Calculated properties

amorphous InGaZnO4 generated with a cooling rate of 270 K/ps, In atom (with a share of the trapped electrons; neighbours O at 2.22, 2.24 and 2.36 Å; nearest metal Ga at 3.05 Å; 2.69 Å from the defect) at interstitial H (charge -1; as a hydroxyl; nearest metals Zn at 2.5 Å, In at 2.5 Å, In at 2.7 Å, Zn at 2.7 Å and Zn at 2.8 Å)
functional: r2SCAN meta-GGA
remark: not checked against measurements; a learned potential made the glass; the structure isn't a minimum in HSE06; it may ionize in a larger cell; metals trap two of the electrons, and in HSE06 such forms are almost never as stable as charge +1; includes a lasting rearrangement of the glass; without the cell's charged background, about 0.2 eV higher per unit of positive charge; with the core hole its sign may differ
initial-state In 1s core-level binding energy shift relative to the In average in the defect-free film: 0.01 eV
ΔE_B(In 1s, initial state) with respect to the same site in the defect-free cell: -0.28 eV